formula & space group & system & theory & remark & change in the relaxed work of separation per B atom (its segregation energy from the crystal to the new surface, negative if it embrittles) [eV] & relative change in the relaxed work of separation (from the pure crystal's) [%] & relaxed work of separation (both faces together) [J/m²] \\
\hline
elemental rhodium & Fm-3m & cleavage fracture along a (111) sheet of B_i defects, 4.0 B atoms/nm² (1 per 4 primitive surface cells), charge-neutral supercell, cleaved between atomic layers 2.19 Å apart & RPBE on rescaled r2SCAN geometries & not checked against measurements; may be of another magnetic state & 0.05 & 0.8 & 3.68 \\